Computed values

| Crystal | Symmetry | System | Theory | Theoretical band gap [eV] |
|---|---|---|---|---|
| hexagonal Cu1 Hf1 Zn4 | P6/mmm | - | PBEsol | 0.0 |
| rhombohedral Li2 Nb1 O6 Sb1 | R-3 | fixed Li₂NbBiO₆ cell | PBEsol | 2.4 |
| CsNa2Sb | Fm-3m | - | HSE06 | 1.3 |
| MgAl₂O₄ spinel | Fd-3m | -4.5% uniaxial strain parallel to [111] | HSEsol | 7.0 |